First-principles data

PBEsol run on tetragonal Al₂AsInP₂ (I-4m2) finished: unit-cell edge length a = 4.010 angstrom, lattice parameter c = 17.02 angstrom, ρ = 3.709 g cm⁻³, average distance from each atom to its closest neighbor = 2.422 angstrom, distance from phosphorus to the closest atom in its first coordination shell = 2.387 angstrom, longest P–X distance (X = first-shell neighbor) = 2.529 angstrom